Computed values

Q: What does r2SCAN give for orthorhombic HfAsSe in Immm?
A: The κ-weighted median phonon MFP (r2SCAN, BTE, 300 K) is 36.7 nm and the four-phonon scattering fraction for heat-carrying modes at 300 K from the Boltzmann transport equation with r2SCAN is 6.8 %.

Q: What does r2SCAN+rVV10 give for InSbS3 in Pnma?
A: The κ-weighted median phonon MFP (r2SCAN, BTE, 300 K) is 9.4 nm, the direction-averaged phonon thermal conductivity of the isotopically pure crystal at 300 K from the Boltzmann transport equation with r2SCAN is 1.44 W/(m·K), the four-phonon scattering fraction for heat-carrying modes at 300 K from the Boltzmann transport equation with r2SCAN is 9.0 % and the max. principal κL (300 K, BTE, r2SCAN) is 2.60 W/(m·K).